Computed values

According to r²SCAN0, ScNb3O6 [P6322] has a computed band gap of 2.77 eV. At the HSE06 level, orthorhombic MgBe₄Te₅ [#36] shows a computed band gap of 2.96 eV. According to r²SCAN+rVV10, rhombohedral LiAlC [#166] has a bulk modulus of 114 GPa. According to r2SCAN, trigonal Sc₆Hf₂N₇ [#164] has a density of 6.59 g/cm³, an energy above competing phases of 31 meV/atom, a cohesive energy of 6.71 eV/atom and a states at Fermi level of 0.17 per eV per atom. At the r2SCAN level, tetragonal CsSr₂LaRu₄Ir₄Si₄As₄ [#99] shows a net magnetic moment of 0.00 μB per atom. At the r2SCAN level, orthorhombic Y₃ReO₇ [#20] shows a volume of 13.2 Å³ per atom. At the r2SCAN level, a H interstitial defect in cubic Ti₆Fe₇Al₁₆ [#225] shows a binding energy of one added H atom of 0.74 eV, a volume that one added H atom takes up of -0.3 Å³ and a change of the cell's net moment with one H atom added of -0.61 μB. At the r2SCAN level, tetragonal MgSc₂SnN₄ [#139] shows a volume of 11.3 Å³ per atom. According to r²SCAN+rVV10, triclinic Cs₃K(TeO₃)₂ [#2] has a formation energy of -1.68 eV per atom. At the r2SCAN level, orthorhombic Ga₂Ti₂Sn₂O₉ [#55] shows a formation energy of -2.35 eV per atom. According to r2SCAN, the (211) tetragonal TlGa₈Al₇As₁₆ surface [#121] has a surface energy of 0.90 J/m². According to r²SCAN+rVV10, the (111) orthorhombic FeNiGa₆ surface [#31] has a surface energy of 1.15 J/m². According to the study of doping limits (r²SCAN, against HSE06's band edges), In2(CN2)3 [R-3c] has a p-type doping limit above the valence-band top of 1.37 eV, a n-type doping limit below the conduction-band bottom of -0.35 eV and a higher doping limit of 1.37 eV. According to r2SCAN, the (010) orthorhombic Ti₇Ta₂O₇N₂ surface [#38] has a surface energy of 2.10 J/m². According to r²SCAN+rVV10, the (013) surface of TlCl3 [Pnnm] has a semilocal ionisation energy of 8.32 eV and a semilocal electron affinity of 6.61 eV. According to G₀W₀@r²SCAN (with r²SCAN's spin-orbit coupling added), Hg6SiAs2S2F6 [P3m1] has a computed least direct gap by G0W0 with spin-orbit coupling of 3.13 eV and a computed excess of the least direct gap over the band gap by G0W0 with spin-orbit coupling of 0.04 eV.